DFT results

Compound  Space group  Case  Theory  Workfunction [eV]
tetragonal Ta3Mo (100) surface  I4/mmm, no. 139  6.9 Å slab  DFT (LDA)  4.6